r2SCAN run on lithium metavanadate in P2_1/c finished: ε_inf = 3.63, lowest Γ-point optical vibrational wavenumber = 50 cm^-1, max. Gamma-point phonon frequency (incl. LO/TO splitting) = 1038 cm^-1, mean polar phonon frequency = 204 cm^-1